- Ti6InGe (P-6m2): MACE-MPA-0 (machine-learned potential) (remark: without LO-TO splitting) highest phonon wavenumber at q = 0 (without LO–TO splitting) 223 cm⁻¹
- trigonal Pb2ZnSe2Te (P-3m1): r²SCAN (remark: without LO-TO splitting) highest phonon wavenumber at q = 0 (without LO–TO splitting) 155 cm⁻¹
- Cd2HgMgS4 (Pmm2): r²SCAN (remark: without LO-TO splitting) highest phonon wavenumber at q = 0 (without LO–TO splitting) 342 cm⁻¹
- tetragonal AuIn3P2Se2 (P-4m2), fixed AgIn3P2Se2 cell: r²SCAN (remark: without LO-TO splitting) highest phonon wavenumber at q = 0 (without LO–TO splitting) 320 cm⁻¹
- rhombohedral yttrium gallium aluminum nitride (Y3GaAlN5) (R3m), fixed In3GaAlN5 cell: PBEsol (remark: without LO-TO splitting) highest phonon wavenumber at q = 0 (without LO–TO splitting) 841 cm⁻¹
- rhombohedral CsSbCl6 (R-3), +2.4% biaxial strain parallel to (0001): r²SCAN (remark: without LO-TO splitting) highest phonon wavenumber at q = 0 (without LO–TO splitting) 321 cm⁻¹
- triclinic RbICl (P1), fixed KICl cell: r²SCAN (remark: without LO-TO splitting) highest phonon wavenumber at q = 0 (without LO–TO splitting) 270 cm⁻¹
- triclinic Ag2InScSe3S (P1): r²SCAN (remark: without LO-TO splitting) highest phonon wavenumber at q = 0 (without LO–TO splitting) 342 cm⁻¹